Crystal  Space group  Functional  Result
NiPdCuSn  F-43m  DFT-r2SCAN  Ni–Cu nearest-neighbor distance 2.65 Å; Ni–Sn nearest-neighbor distance 2.65 Å; Pd–Cu nearest-neighbor distance 2.65 Å
BaCuScSe3  P21/m  r2SCAN+rVV10  Cu–Se nearest-neighbor distance 2.45 Å; Sc–Se nearest-neighbor distance 2.67 Å; Ba–Se nearest-neighbor distance 3.23 Å
scheelite-type RbTcO4  -  DFT-r2SCAN  Tc–O nearest-neighbor distance 1.71 Å; Rb–O nearest-neighbor distance 2.92 Å
Cr1 Pd12 Pt3  P4/mmm  DFT-r2SCAN  Cr–Pd nearest-neighbor distance 2.73 Å; nearest-neighbour spacing d(Pd–Pd) 2.73 Å; Pd–Pt nearest-neighbor distance 2.76 Å
Co4 Mg1 Ta1  F-43m  DFT-r2SCAN  nearest-neighbour spacing d(Co–Co) 2.37 Å; Mg–Co nearest-neighbor distance 2.79 Å; Ta–Co nearest-neighbor distance 2.79 Å
Mg2Mn3CrS8  C2/m  DFT-r2SCAN  Mn–S nearest-neighbor distance 2.34 Å; Cr–S nearest-neighbor distance 2.41 Å; Mg–S nearest-neighbor distance 2.41 Å
C7H12N4O5  P21  r2SCAN+rVV10  H–O nearest-neighbor distance 0.98 Å; H–N nearest-neighbor distance 1.01 Å; C–H nearest-neighbor distance 1.09 Å; nearest-neighbour spacing d(N–N) 1.13 Å; C–O nearest-neighbor distance 1.24 Å
C9H10BF4NO2  P-1  r2SCAN+rVV10  H–O nearest-neighbor distance 0.98 Å; H–N nearest-neighbor distance 1.03 Å; C–H nearest-neighbor distance 1.08 Å; C–O nearest-neighbor distance 1.23 Å; nearest-neighbour spacing d(C–C) 1.34 Å; B–F nearest-neighbor distance 1.39 Å
Ge1 Ho1 Pd1  Imm2  DFT-r2SCAN  Pd–Ge nearest-neighbor distance 2.53 Å; Ho–Pd nearest-neighbor distance 2.93 Å; Ho–Ge nearest-neighbor distance 2.96 Å
Ba3 In4 Sr4  Immm  DFT-r2SCAN  nearest-neighbour spacing d(In–In) 2.82 Å; Sr–In nearest-neighbor distance 3.39 Å; Ba–In nearest-neighbor distance 3.74 Å
Bi1 I1 O2 Zn1  P21/m  r2SCAN+rVV10  Zn–O nearest-neighbor distance 1.96 Å; Bi–O nearest-neighbor distance 2.14 Å; Zn–I nearest-neighbor distance 2.62 Å
WNi6Sb  Pmm2  DFT-r2SCAN  nearest-neighbour spacing d(Ni–Ni) 2.47 Å; W–Ni nearest-neighbor distance 2.53 Å; Ni–Sb nearest-neighbor distance 2.56 Å
C5H2F2N2O3  P21/c  r2SCAN+rVV10  C–H nearest-neighbor distance 1.08 Å; O–N nearest-neighbor distance 1.22 Å; C–F nearest-neighbor distance 1.32 Å; nearest-neighbour spacing d(C–C) 1.37 Å
Mg1 Pt1 Rh1 Y1  F-43m  DFT-r2SCAN  Mg–Rh nearest-neighbor distance 2.86 Å; Y–Pt nearest-neighbor distance 2.86 Å; Y–Rh nearest-neighbor distance 2.86 Å
Bi1 Br6 Ca1 K1  P-31c  r2SCAN+rVV10  Bi–Br nearest-neighbor distance 2.87 Å; Ca–Br nearest-neighbor distance 2.88 Å; K–Br nearest-neighbor distance 3.24 Å
La4Rh3Si  Pmm2  DFT-r2SCAN  Rh–Si nearest-neighbor distance 2.52 Å; La–Rh nearest-neighbor distance 2.81 Å
Nb6FeNi  I4/mmm  DFT-r2SCAN  Nb–Fe nearest-neighbor distance 2.73 Å; Nb–Ni nearest-neighbor distance 2.73 Å; nearest-neighbour spacing d(Nb–Nb) 2.80 Å
Co1 Sb1 Te3  Pnma  r2SCAN+rVV10  Co–Te nearest-neighbor distance 2.54 Å; Sb–Te nearest-neighbor distance 2.86 Å
I4 K2 Mn1  P21/m  r2SCAN+U+rVV10  Mn–I nearest-neighbor distance 2.70 Å; K–I nearest-neighbor distance 3.50 Å
Ti2PdAu  P4/mmm  DFT-r2SCAN  Ti–Au nearest-neighbor distance 2.83 Å; Ti–Pd nearest-neighbor distance 2.83 Å
Nb3 Ru4 Sc1  Pmmm  DFT-r2SCAN  Nb–Ru nearest-neighbor distance 2.70 Å; Sc–Ru nearest-neighbor distance 2.75 Å
Ga2 Ni7 Sc3  R-3m  DFT-r2SCAN  nearest-neighbour spacing d(Ni–Ni) 2.38 Å; Ni–Ga nearest-neighbor distance 2.41 Å; Sc–Ni nearest-neighbor distance 2.79 Å; Sc–Ga nearest-neighbor distance 2.86 Å
ordered YAs0.2P0.8  Immm  DFT-r2SCAN  Y–P nearest-neighbor distance 2.83 Å; Y–As nearest-neighbor distance 2.86 Å
B3 Ni1 Ta3  Cmcm  DFT-r2SCAN  nearest-neighbour spacing d(B–B) 1.89 Å; Ni–B nearest-neighbor distance 2.14 Å; Ta–B nearest-neighbor distance 2.39 Å